At the r2SCAN+rVV10 level, C16H14CuO6 (space group P2_1/c, no. 14) shows an energy above the convex hull of 205 meV atom⁻¹, a cohesive energy of the solid of 5.12 eV atom⁻¹ and a ρ of 1.81 g/cm^3.